First-principles data

Calculations on hydrogen interstitial defect in amorphous In-Ga-Zn oxide of metal composition In:Ga:Zn = 3:1:1 (mean over sites, Fermi level at the conduction band minimum, against ½H2) with DD-PBE0 (remark: a learned potential made the glass; not checked against measurements; some of its traps are shallow in r2SCAN, and may ionise in a larger cell) yield a defect formation energy, q = -1 of 0.58 eV.
With scalar-relativistic Hartree-Fock, we obtain for an isolated pair of neutral Ne and In atoms (lowest electronic state found, relative to the separate atoms) (remark: not checked against measurements) an interatomic potential at 1.1 Å of 57.45 eV, an interatomic potential at 1.2 Å of 36.29 eV, an interatomic potential at 1.3 Å of 23.08 eV, an interatomic potential at 1.4 Å of 14.87 eV, an interatomic potential at 1.5 Å of 9.752 eV and an interatomic potential at 1.6 Å of 6.526 eV.